The reaction In (adatom) + Al (top layer) → In (top layer) + Al (adatom) (incorporation of an adatom) on clean AlN(11-20) (1.07 nm² cell) was studied in r2SCAN+rVV10, where its mean In–host bond length (In as an adatom) equals 2.89 Å and its mean length of the bonds between indium in the uppermost layer and neighbouring host atoms equals 2.34 Å.
The reaction In (adatom) + Sb (top layer) → In (top layer) + Sb (adatom) (incorporation of an adatom) on clean Si(001)-2×1, with its top layer of Sb (periodic cell with a 2.36 nm² cross section) was studied in r2SCAN+rVV10, where its mean length of the In atom's bonds to the host (in the top layer) equals 2.60 Å.
A neutral In atom on Ga's site in clean GaAs(111)A-(2×2) surface (1.66 nm² slab cell) was studied in r2SCAN+rVV10, where its average bond length between In in the outermost atomic layer and its host neighbors equals 2.59 Å, its ⟨d(In–host)⟩ for In in atomic layer 3 equals 2.62 Å and its mean length of the In atom's bonds to the host (in the fifth atomic layer) equals 2.59 Å.